Crystal & Symmetry & System & Functional & Result \\
\hline
Hf$_{2}$SbN$_{2}$ & P-3m1, trigonal & wavelength: 633, thickness: 10 & r²SCAN, for the best-conducting or the mean polarisation & lowest plasmon energy (best-conducting or mean polarization) 15.97 eV; ħω at interband Im ε = 1 (best-conducting or mean polarization) 0.82 eV \\
YCdSb & P4/nmm, tetragonal & - & r²SCAN, from the optical spectrum & Drude plasma energy ħω_p 3.96 eV \\
BaSrBe$_{4}$N$_{4}$ & I422, tetragonal & temperature: 300 & PBEsol & maximum directional κ$_{lat}$ at room temperature from the phonon BTE with PBEsol force constants 10.91 W/m-K; PBEsol lattice thermal conductivity along the least conductive direction at room temperature 2.92 W/m-K; lattice thermal conductivity anisotropy ratio (max/min) at room temperature in PBEsol 3.7; average lattice thermal conductivity of the isotopically pure crystal at room temperature (BTE, PBEsol) 8.27 W/m-K; PBEsol-BTE average phonon linewidth normalized by frequency at room temperature 2.0 %; phonon mean free path at 50% cumulative lattice thermal conductivity at room temperature (BTE, PBEsol) 9.9 nm \\
NaLiS & Pnma, orthorhombic & - & r²SCAN+rVV10 & magnetic moment per atom 0.00 μB/atom \\